{"compound": "As₃Gd₅Sr₂Te₄", "space_group": "I4/mmm, #139", "method": "r2SCAN", "largest atomic magnetic moment [μ_B]": 7.05, "saturation magnetization [T]": 0.00, "absolute spin polarisation at the Fermi level [%]": 0.00, "energy of the lowest non-ferromagnetic order relative to the ferromagnetic state [meV per magnetic atom]": -20}